RbTlS [P63/mmc] by DFT (r2SCAN) → density 5.85 g/cm³, energy above competing phases 142 meV/atom, cohesive energy 2.67 eV/atom
NbS6Ta2 [P3m1, #156] by r2SCAN+rVV10 → density 6.08 g/cm³, cohesive energy 5.87 eV/atom
Br7C5O5Os3 [P1, #1] by r2SCAN+rVV10 → density 4.72 g/cm³, energy above competing phases 8 meV/atom, cohesive energy 5.07 eV/atom
AsAuSrYb [F-43m, #216] by DFT (PBE) → volume 25.7 Å³ per atom
EuLaNi2O6 [Pmc21, #26] by DFT (PBE) → formation energy -1.99 eV per atom
Cl4CoCu2 [I-42m, #121] by r2SCAN+U → volume 21.5 Å³ per atom
KFe2S2 [I4/mmm] by r2SCAN+rVV10 → volume 18.9 Å³ per atom
EuNi2Pt3 [P6/mmm] by DFT (r2SCAN) → net magnetic moment 0.85 μB per atom